Computed values

When the niobium tungsten molybdenum silicide NbWMo₂Si₈ in Pmmm, no. 47 is calculated with PET-OMat-S (machine-learned potential) (remark: without LO-TO splitting), the top zone-centre optical mode is 424 cm⁻¹.

We ran HSE06 on SrBa₂SO₆ in Fm3̄m, no. 225 (remark: without LO-TO splitting) and found that its top zone-centre optical mode is 779 cm⁻¹.

When the scandium titanium gallium carbide Sc₂TiGaC in P4/mmm, no. 123 is calculated with HISS (remark: without LO-TO splitting), the top zone-centre optical mode is 648 cm⁻¹.

We ran MACE-MPA-0 (machine-learned potential) on Zn₂STe in P3m1, no. 156 (remark: without LO-TO splitting) and found that its top zone-centre optical mode is 286 cm⁻¹.

We ran HISS on HfAuCuAl in F-43m (remark: without LO-TO splitting) and found that its top zone-centre optical mode is 230 cm⁻¹.

When Ge₅Si₃ in R3m, no. 160 (uniaxially strained by +1.2% along [112̄0]) is calculated with Tersoff (force field) (remark: without LO-TO splitting), the top zone-centre optical mode is 436 cm⁻¹.

We ran PBEsol on Fe5Al2 in R-3m (remark: without LO-TO splitting) and found that its top zone-centre optical mode is 401 cm⁻¹.

When Cs₂SeI₄ in I4/mmm, no. 139 (biaxially strained by +3% in the (001) plane, cell otherwise fixed) is calculated with r2SCAN (remark: without LO-TO splitting), the top zone-centre optical mode is 136 cm⁻¹.

When InBPSb in R3m, no. 160 is calculated with r2SCAN (remark: without LO-TO splitting), the top zone-centre optical mode is 632 cm⁻¹.

When ZnCu₂SiTe₄ in I4̄, no. 82 is calculated with PBEsol (remark: without LO-TO splitting), the top zone-centre optical mode is 330 cm⁻¹.

When the magnesium carbide Mg₂C in Fm3̄m, no. 225 (ε_biax = +1.5% in the (110) plane) is calculated with r2SCAN+D4 (remark: without LO-TO splitting), the top zone-centre optical mode is 421 cm⁻¹.

We ran PBEsol on the potassium lanthanum titanium oxide KLaTi₂O₆ in Imm2, no. 44 (remark: without LO-TO splitting) and found that its top zone-centre optical mode is 803 cm⁻¹.